compound & case & theory & remark & result \\
\hline
amorphous HfO2 with 6.7 OH per nm² & reaction O-H* + Hf(NMe2)4 → O-Hf(NMe2)3* + HNMe2 (Hf(NMe2)4 = tetrakis(dimethylamido)hafnium) at a full inhibitor layer of methoxytrimethylsilane (bound by SiMe3(OMe) + H* → SiC3H9* + CH4O; 2.5 per nm²), less one molecule per cell,, 1.19 nm² cell & ωB97M-V//r2SCAN+rVV10 & not checked against measurements; one patch of a glass that a learned potential made & E(adsorbed products) − E(separated reactants) -2.07 eV; reaction energy including product desorption, relative to the separated reactants -1.66 eV \\
polar Pca2₁ phase of HfO₂ with 6.25 cat.% Si & (111) layer under equibiaxial strain of +1%, one Hf₃₀Si₂O₆₄ special quasi-random cell, domain-wall-free polarization reversal through the tetragonal phase & GGA-PBEsol & the same calculation in r2SCAN+rVV10 missed its lab check; the tetragonal structure is distorted; real films switch at far lower fields & E_c,int from the path's maximum slope, forward direction 31.6 MV/cm; intrinsic coercive field from max. dE/dP along the path, backward switching 10.4 MV/cm \\